DFT results

YSc₄Al₃N₈ [R3m] | SevenNet-l3i5+D3(BJ) (machine-learned potential) | elastic modulus C44: 124.8 GPa | Poisson's ratio (Hill): 0.267
WPd8 [I4/mmm] | SevenNet-0 (machine-learned potential) | elastic modulus C44: 68.09 GPa | Poisson's ratio (Hill): 0.376 | speed of sound (longitudinal, polycrystalline): 4.363 km/s | v_t (polycrystal): 1.946 km/s | Debye characteristic temperature from elastic data: 262.5 K